## TaSn₂S₄Se₂, Te_S center (next to 3 Sn) in a sheet, 1 of 12 replaced
PET-OMAD-S (machine-learned potential) results
energy of substitution: 0.6 eV

## ordered MgTe₀.₅S₀.₅ (Cmmm)
HSE06 hybrid DFT results
theoretical energy band gap: 3.1 eV

## TaMo₂CN₂ (P6̄m2), (112̄0) slab, t_film = 5.8 Å
r2SCAN meta-GGA results
mean nearest-neighbour distance: 2.086 Å
slab thickness d between the centres of the outermost atoms: 4.227 Å
shortest nearest-neighbor distance: 2.031 Å

## CaPtZnAl₂ (I4mm), (1 0 0) slab, t_film = 12.4 Å
DFT (PBEsol) results
work function: 4.0 eV